formula & space group & system & functional & remark & substitution energy [eV] \\
\hline
CrCoGe & P6_3/mmc, #194 & arsenic replacing germanium (AsGe), sublattice concentration 1/12 & DFT-HSE06 & doubtful: it includes the strain energy of another functional's geometry & -0.4 \\
ZnIn3AsSe4 & P1, #1 & cadmium replacing indium (CdIn) (site 2 of 3), sublattice concentration 1/12 & DFT-HSE06 & doubtful: it includes the strain energy of another functional's geometry & 1.5 \\
ScTiNi4Al2 & P4/mmm, #123 & zirconium replacing titanium (ZrTi), sublattice concentration 1/4 & DFT-HSE06 & - & 0.2 \\
α-AgGaO2 & - & titanium replacing silver (TiAg), sublattice concentration 1/7 & PET-OMat-S (machine-learned potential) & - & -0.8 \\
Rh7Ni & Fm-3m & Cu substituting for Ni, 1 in 4 & SevenNet-0 (machine-learned potential) & - & 0.1 \\
Ta2AlC MAX phase & P6_3/mmc, #194 & copper replacing aluminum (CuAl), sublattice concentration 1/8 & DFT-HSE06 & - & 1.1 \\
Zr5AlSn3 & P6_3/mcm, #193 & silicon replacing aluminum (SiAl), sublattice concentration 1/4 & DFT-PBEsol & - & -1.2 \\
Ta5Ti3C8 & C222, #21 & tungsten replacing titanium (WTi) (site 2 of 2), sublattice concentration 1/6 & SCAN+rVV10 & doubtful: it includes the strain energy of another functional's geometry & 2.9 \\
GeGa2O4 & Ama2, #40 & aluminum replacing gallium (AlGa), sublattice concentration 1/12 & DFT-r2SCAN & - & -3.0 \\
Sr2OTe & Cmcm, #63 & antimony replacing tellurium (SbTe), sublattice concentration 1/8 & r²SCAN+D4 & - & 2.3 \\
Sc4SSe5 & C2/m, #12 & bromine replacing selenium (BrSe) (site 1 of 3), sublattice concentration 1/15 & DFT-PBEsol & doubtful: it relaxed to a cell whose proportions differ from the given one's by over 8% & -0.5 \\
A15 Cr & - & substitutional niobium (NbCr) (14-fold site), sublattice concentration 1/32 & r²SCAN+SOC & doubtful: it includes the strain energy of another functional's geometry & 0.8 \\
Al8C3N4 & R-3m, #166 & selenium replacing carbon (SeC) (4-fold site), sublattice concentration 1/12 & PET-OMat-S (machine-learned potential) & - & 0.4 \\
Pd3In & Pm-3m, #221 & antimony replacing palladium (SbPd), sublattice concentration 1/24 & DFT-HSE06 & doubtful & -1.4 \\
Ra2CaBi2 & Cc, #9 & rubidium replacing radium (RbRa) (5-fold site), sublattice concentration 1/12 & DFT-PBEsol & - & 1.5 \\
Ir2RhGa4 & I4/mmm, #139 & ruthenium replacing rhodium (RuRh), sublattice concentration 1/4 & BEEF-vdW & doubtful: it includes the strain energy of another functional's geometry & 0.5 \\
In6GaAs7 & P1, #1 & tellurium replacing arsenic (TeAs) (site 3 of 4), sublattice concentration 1/14 & DFT-HSE06 & doubtful: it includes the strain energy of another functional's geometry & 0.7 \\
Ga3Al3PSb5 & Pmm2, #25 & tellurium replacing antimony (TeSb) (site 4 of 5), sublattice concentration 1/10 & mBEEF & doubtful: it includes the strain energy of another functional's geometry & 0.5 \\
TaSn2PtSe8 & P3m1, #156 & phosphorus replacing selenium (PSe) (site 5 of 8), sublattice concentration 1/32 & PET-MAD-S 1.6 (machine-learned potential) & doubtful: it includes the strain energy of another functional's geometry & 0.8 \\
NiAl2 & I4/mmm, #139 & zinc replacing aluminum (ZnAl) (10-fold site), sublattice concentration 1/20 & BEEF-vdW & doubtful: it includes the strain energy of another functional's geometry & 0.8 \\
Cs2InBiI6 & R-3 & Sb substituting for Bi, 1 in 4 & PET-OMat-S (machine-learned potential) & - & 0.4 \\
beta1-Cu3Al & Fm-3m, #225 & iron replacing aluminum (FeAl), sublattice concentration 1/8 & SevenNet-0 (machine-learned potential) & - & 2.0 \\
TiPt5P & P4/mmm, #123 & tellurium replacing phosphorus (TeP), sublattice concentration 1/4 & SG4 & - & 2.8 \\
Al6Ge5 & R-3c, #167 & tin replacing germanium (SnGe) (6-fold site), sublattice concentration 1/20 & PET-OMat-S (machine-learned potential) & - & 0.4 \\
GaAl2PSb2 & P3m1, #156 & zinc replacing aluminum (ZnAl) (next to 4 Sb), sublattice concentration 1/18 & r²SCAN+SOC & doubtful: it includes the strain energy of another functional's geometry & 0.6 \\
MgV2Ga4 & I4/mmm & Ta substituting for V, 1 in 8 & DFT-PBEsol & doubtful: the cells may be in different spin or electronic states, so their differences needn't come from the stated change & 0.2 \\
Sn2Ge3S2Se3 & Cm, #8 & lead replacing germanium (PbGe) (site 1 of 3), sublattice concentration 1/9 & DFT (LDA) & doubtful: it includes the strain energy of another functional's geometry & -0.4 \\
MgCu2SiS4 & Pmn2_1, #31 & lead replacing copper (PbCu), sublattice concentration 1/8 & DFT-PBEsol & - & 2.3 \\
HfNb3V2N6 & P3m1, #156 & lead replacing hafnium (Pb_Hf), sublattice concentration 1/4 & r²SCAN+SOC & doubtful: it includes the strain energy of another functional's geometry & 7.0 \\
Pt2Ge & P31m, #157 & nickel replacing platinum (NiPt) (11-fold site), sublattice concentration 1/18 & PET-OMat-S (machine-learned potential) & - & 0.2 \\
Hf3ZrRh2 & P4mm, #99 & tantalum replacing hafnium (TaHf) (next to 5 Hf, 4 Rh and 4 Zr), sublattice concentration 1/12 & DFT-HSE06 & - & 0.4 \\
MgPd5 & R32, #155 & nickel replacing palladium (NiPd) (next to 2 Mg and 10 Pd), sublattice concentration 1/20 & DFT-r2SCAN & - & 0.3 \\